DFT results

crystal, system, method, remark, result
bare tungsten(110), "reaction C2H5O* → C2H5* + O* at a full inhibitor layer of ethanol (bound by EtOH → C2H5O* + ½ H2; 6.7 per nm²), 1.48 nm² cell", transition-state theory on rev-vdW-DF2//r2SCAN+rVV10, r2SCAN+rVV10 missed its lab check on layers' densities and losses; a lower path may exist; the products may lie far above their lowest places; with estimated vibrations, common logarithm of the rate coefficient for the reverse process (per second) at 250 °C -5.7
wurtzite CoO(0001) with 5.7 bridging OH per nm² (a model of cobalt's native oxide), "Mo(C6H6)2 adsorbed, 1.40 nm² cell", HSE06-D3(BJ)//r2SCAN+rVV10, not checked against measurements; a structure isn't fully relaxed, molecular ΔE_ads (negative for binding) -0.78 eV
"TiN (100), bare", "reaction RuCpEt(CO)2 → Ru(C5H5)Et(CO)* + CO* (RuCpEt(CO)2 = dicarbonyl(cyclopentadienyl)(ethyl)ruthenium), 1.16 nm² cell, gas at 10 Pa", transition-state theory on optB88-vdW//r2SCAN+rVV10, "r2SCAN+rVV10 missed its lab check on sticking probabilities; the product can fall back, so it assumes a further step that takes 1 s; with estimated vibrations", "log10(net TOF / s⁻¹) at 150 °C, without competing reactions -5.8; log10(net TOF / s⁻¹) at 250 °C, without competing reactions -5.8; log10(net TOF / s⁻¹) at 350 °C, without competing reactions -7.5; log10(net TOF / s⁻¹) at 450 °C, without competing reactions -8.6"
"bare cubic TaN(100), distorted", "reaction Hf(NMe2)4 → Hf(NMe2)3* + NMe2* (Hf(NMe2)4 = tetrakis(dimethylamido)hafnium), 1.54 nm² cell", r2SCAN+rVV10, this method missed its lab check on barriers; a structure isn't fully relaxed; includes a rearrangement of the surface; the ideal slab's distortion is peculiar to this cell, activation barrier from the adsorbed state 1.02 eV